First-principles data

Crystal; Space group; System; Functional; Remark; Result; experiment
ZrSc2O; P6_3/mmc; -; HSE06 hybrid DFT; -; calculated band gap 0.00 eV; -
Sn4Rh3; R-3m; -; HSE06 hybrid DFT; -; volume 18.6 Å³ per atom; -
Cd3Zn5S6Te2; P3m1; +1.6% biaxial strain in the (0001) plane; SevenNet-0+D3(BJ) (machine-learned potential); -; volume 24.1 Å³ per atom; -
In3Co2Mn; P4/mmm; -; HSE06 hybrid DFT; doubtful: it includes the strain energy of another functional's geometry; formation energy 0.17 eV per atom; -
ordered Mg0.25Cd0.75S0.75Se0.25; Pmmm; +1.5% (100) biaxial strain; optB88-vdW; -; volume 21.3 Å³ per atom; -
TiSn2SSe5; P3m1; on the lattice of HfSn2SSe5; BEEF-vdW; -; hole mass (harmonic mean over directions) 0.941 m_e; -
YNiIn; P-62m; +2% biaxial strain in the (10-10) plane; r2SCAN meta-GGA; doubtful; energy relative to the unstrained cell 5.935 meV/atom; -
Hf2GaRbO6; P4/mmm; 2.5 GPa; GGA-PBEsol; -; volume 14.1 Å³ per atom; -
ordered Hg0.75Zn0.25Se0.75Te0.25; Pmm2; -; r2SCAN meta-GGA; -; lowest optical phonon at the zone centre (negative if imaginary) 15.41 cm⁻¹; -
TiIr; P4/mmm; -1.6% uniaxial strain along [001]; vdW-DF-cx; doubtful; energy relative to the unstrained cell 2.938 meV/atom; -
ordered In0.5Ga0.5As0.25Sb0.75; R-3m; uniaxial strain ε = -2.25% along [0001]; GGA-PBEsol; -; "energy relative to the unstrained cell 1.031 meV/atom; uniaxial stress, positive in tension -0.535 GPa"; -
Pt3CoSr2Si4; P-4m2; -; AM05; -; "density of states within about 0.2 eV of the Fermi level 0.485 states/eV per atom; spin polarisation near the Fermi level 3.04 %; largest spin moment on one atom 0.715 μB"; -
GeSb2Te4; R-3m; +3% (0001) biaxial strain; PET-OMat-S (machine-learned potential); -; volume 30.5 Å³ per atom; -
antiperovskite Sr3SnO; Pm-3m; -; HSE12s; -; volume 27.2 Å³ per atom; -
Ba2AlSnAs; P21/m; -; r2SCAN meta-GGA; -; "density 4.509 g/cm³; mean distance to the nearest neighbour 2.779 Å; lattice constant a 8.068 Å; lattice constant b 4.640 Å; lattice constant c 10.21 Å; β of the conventional cell 107.4 °"; -
Ga2Te3; -; ultrathin sheet; GGA-PBEsol; doubtful: the gap is so narrow that the bands may be crossed or inverted; calculated band gap 0.13 eV; -
Cd2BiPSe6; Cmc21; -; HSE06 hybrid DFT; -; calculated smallest direct gap 1.512 eV; -
ordered ScTe0.5S0.5; R-3m; -; PET-OMat-S (machine-learned potential); -; "elastic constant C44 55.26 GPa; Poisson's ratio (Hill average) 0.271; longitudinal speed of sound in a polycrystal 5.298 km/s; transverse speed of sound in a polycrystal 2.970 km/s; elastic Debye temperature 354.2 K"; -
α-SnSe; Pnma; [100]–[010] shear strain: +3.6%; r2SCAN+rVV10; -; electron effective mass 0.19 electron masses; -
IrAl2; Fm-3m; -2% uniaxial strain along [111]; CHGNet 0.3.0 (machine-learned potential); -; volume 17.2 Å³ per atom; -
C6Cl2As2S4; P21/c; -; r2SCAN+D3(BJ); -; "density 2.425 g/cm³; mean distance to the nearest neighbour 1.660 Å; lattice constant a 3.498 Å; lattice constant b 8.342 Å; lattice constant c 20.04 Å; β of the conventional cell 99.61 °"; -
IrMoNb2O8; Imm2; -; LAK; -; largest spin moment on one atom 0.909 μB; -
Si3GeC6; Cm; +2.4% uniaxial strain along [100], other dimensions held; r2SCAN meta-GGA; -; calculated band gap 0.58 eV; -
Pt5Mo3; Pmm2; uniaxial strain ε = +2.4% along [100]; MEAM (force field); -; "energy relative to the unstrained cell 3.287 meV/atom; uniaxial stress, positive in tension 2.877 GPa"; -
GeS2; I-42d; -3% uniaxial strain along [001]; HSE06 hybrid DFT; -; calculated band gap 3.80 eV; unstrained GeS2 (amorphous): optical gap = 3.15 eV
Ni5In; P-62m; -; MS-B86bl; doubtful: it includes the strain energy of another functional's geometry; formation energy 0.02 eV per atom; -
Al3Zn2; P-3m1; -; r2SCAN meta-GGA; -; calculated band gap 0.00 eV; -
double perovskite NbLaCa2O6; -; uniaxial strain ε = +0.5% along [001]; GGA-PBEsol; -; volume 13.8 Å³ per atom; -
ZrAl2BaO6; P4/mmm; -; MACE-MPA-0 (machine-learned potential); without LO-TO splitting; highest zone-center phonon 831 cm⁻¹; -
AsOF; P21; +1% biaxial strain in the (010) plane, other dimensions held; HSE12; -; calculated smallest direct gap 6.071 eV; -
SrPtGa6; P4/mmm; -; r2SCAN meta-GGA; -; density of states within about 0.2 eV of the Fermi level 0.285 states/eV per atom; -
PtV; P4/nmm; lattice fixed to that of VNi; MS2; -; "density of states within about 0.2 eV of the Fermi level 0.708 states/eV per atom; mean Fermi velocity 3.782 10⁵ m/s"; -